ordered Ge₀.₄Si₀.₆(110) surface (space group C2/c), 9.3 Å thick hydrogen-passivated film
functional: LDA
calculated minimum direct band gap: 2.035 eV